Calculated properties

Crystal	Symmetry	Functional	Formation energy from the elements [eV per atom]	experiment
cotunnite (PbCl2)	Pnma	PBE0	-1.25	formation enthalpy -359.4 kJ/mol (C23, 298.15 K)
shandite Co3Sn2S2	-	HSE	-0.30	-